Computed values

the gas-phase reaction Pt(CH3)3Cp → Pt(CH3)3 + Cp | rev-vdW-DF2//PBE0-D3(BJ) (remark: not checked against measurements) | ΔH_298K of reaction: 284.5 kJ/mol
cubic CoSi2 (cobalt disilicide) (space group Fm-3m), fluorite-type structure, under a constant hydrostatic pressure of 8 GPa, in shear on (001) along [110], other stresses relaxed, stress and strain counted from the hydrostatic state | RPBE (remark: the structure may change to another form before the highest stress; past the first instability in r2SCAN) | Cauchy shear stress at 31.5% shear strain: 24.5 GPa | Cauchy shear stress at 35% shear strain: 25.2 GPa | Cauchy shear stress at 38.5% shear strain: 24.6 GPa
non-crystalline HfO2 layer over a non-crystalline SiO2 underlayer, O atom (bonded to 2 Si at 1.63 to 1.64 Å with an angle of 132°; 6.9 Å from the defect's centre; 6.0 Å into the amorphous SiO2 from the interface) at interstitial H (charge -1; 3.0 Å into the amorphous SiO2 from the interface) in a stack | r²SCAN ΔSCF on HSE06 geometries (remark: atoms' shifts narrowly missed their lab check; one small model of the interface; includes a wider rearrangement of the stack; includes this model's interface dipole) | O 1s BE shift (reference: mean peak position inside the amorphous HfO2, defect absent): 1.69 eV
beta-trisilicon tetranitride, tantalum at an interstitial site, charge +1, spin 1, about S6 symmetry, nucleus: N with 3 Si at 1.71 to 1.73 Å, 4.46 Å from the atom with the most spin, mean of 6 alike | r²SCAN on HSE06 geometries (remark: in a test radical the isotropic part was over 25% off the all-electron value) | isotropic part of the nitrogen-14 hyperfine tensor: 0.55 MHz | nitrogen-14 anisotropic hyperfine parameter (A∥ − a)/2: 0.10 MHz
an O vacancy in amorphous Ga-Zn oxide (Ga:Zn = 5:1), 174-atom sample no. 1, Fermi level at the conduction band minimum, against ½O2 | HSE06 (remark: a learned potential made the glass; not checked against measurements; corrected for the glass's own relaxation) | defect formation energy at the lowest-energy site, q = +2: 3.25 eV
Ge(110):H with one H on every atop site, band of the Ge-H stretch of GeH bonded to three Ge (12 modes per cell), 1.4 nm² cell | rev-vdW-DF2 | mean bond length ⟨r⟩ of the stretching bonds: 1.559 angstrom
cubic ordered Si0.5Ge0.5 (space group F-43m), struck Ge lattice atom, bonded to 4 Si, 144-atom cell at 0 K, kicked about 3° off [111], 68° from pointing at a bonded neighbour, on a line that passes 2.1 Å from the Si atom 4.1 Å ahead, one trajectory after a recoil of 13.1 eV | RPBE on r²SCAN geometries (remark: not checked against measurements) | maximum potential energy along the trajectory relative to the perfect crystal: 8.71 eV
amorphous InGaZnO4 generated with a cooling rate of 3 K/ps, O atom (bonded to 2 In, 1 Ga and 1 Zn; 3.03 Å from the defect) at an O vacancy holding one H (charge -1; as H on metal; the missing O was bonded to 1 In, 1 Ga and 2 Zn; nearest metals Ga at 1.7 Å, Zn at 1.9 Å, In at 2.4 Å, Zn at 2.5 Å and Ga at 3.5 Å) | HSE06 on r²SCAN geometries (remark: such values missed their lab check; a learned potential made the glass; it may ionize in a larger cell; metals trap two of the electrons, and in HSE06 such forms are almost never as stable as charge +1) | nuclear quadrupole coupling constant C_Q of ¹⁷O: -2.21 MHz
one Kr atom on pristine 2D SiO2 (freestanding hexagonal bilayer) | transition-state theory on HSE06-D3(BJ) on r²SCAN+rVV10 geometries (remark: not checked against measurements; rough, by a factor of ten or more; no tunnelling) | per-pore rate of crossing the membrane barrier as log₁₀(r/s⁻¹), from the free gas at 25 °C and 1 bar: -26.1 | per-pore rate of crossing the membrane barrier as log₁₀(r/s⁻¹), from the free gas at 400 °C and 1 bar: -8.4
RuO4 adsorbed on the bare (111) facet of Cu, coverage 1.14 per nm², intact | r²SCAN+rVV10 (remark: this method missed its lab check) | binding energy to the surface (negative if bound): -3.62 eV
the aqueous oxidation of the Si-H bond of Si(NH2)3-H (a cluster model of hydrogen-rich nitride or polysilazane) by H2O2, 3 further explicit waters, etchant at 1 mol/L, multistep oxidation | DLPNO-CCSD(T)/CBS//B3LYP-D4 plus ωB97M-V/SMD solvation (remark: this method missed its lab check; probably overstates the barrier, as another protonated group would leave first) | free energy of activation ΔG_act (25 °C, max. rise from reactants or any prior minimum): 71.7 kJ/mol | lg(k/s⁻¹) per bond from Eyring theory at 25 °C and c(etchant) = 1 mol/L: 0.2
the gas-phase dissociative electron attachment e⁻ + GeCl3(OEt) → GeCl2(OEt) + Cl⁻ | ωB97M-V//ωB97X-D3(BJ) (remark: not checked against measurements) | thermochemical onset at 0 K: 0.29 eV
wurtzite gallium mononitride (space group P63mc), substitutional technetium on the gallium site, net spin 1 μB at charge +1 and 0 μB at charge 0 | r2SCAN (remark: such barriers missed their lab check, and real ones can be far lower) | classical electron trapping barrier from configuration-coordinate potential energy curves, defect charge +1 before capture: 0.00 eV | Marcus barrier height for electron trapping at the defect with charge +1: 0.00 eV | Marcus barrier height for hole trapping at the defect with charge 0: 1.32 eV
pair of neutral C and Lu atoms in vacuum, lowest electronic state found, spin-unrestricted | scalar-relativistic CCSD(T) (remark: unlike r2SCAN's) | Nα − Nβ at R = 0.25 Å: 3
reaction AsOCl2(g) → AsCl2(g) + O(g) | CCSD(T)//ωB97X-D3(BJ) (remark: not checked against measurements) | bond dissociation energy at 0 K: 3.31 eV
the reaction Ni(CH2CHCH2)* → Ni* + CH2CHCH2* on Si-terminated NiSi2(111) | r²SCAN+rVV10//rev-vdW-DF2 (remark: this method puts whole depositions too far uphill) | energy change of the surface reaction, each species adsorbed on its own: 0.30 eV